crystal & system & functional & remark & stable charge with the Fermi level at the VBM of amorphous InGaZnO4 [e] & stable charge with the Fermi level at the CBM of amorphous InGaZnO4 [e] \\
\hline
defect complex of an oxygen vacancy and an added nitrogen atom near the a-SiO$_2$/a-InGaZnO$_4$ heterointerface (model 2) & at a depth of 0.5 Å in amorphous InGaZnO$_4$ from interface 1 & HISS & one site in one model; shallow levels aren't counted; includes a wider rearrangement of the stack; a charge that is stable in HSE06 wasn't tried in r2SCAN & 3 & -1 \\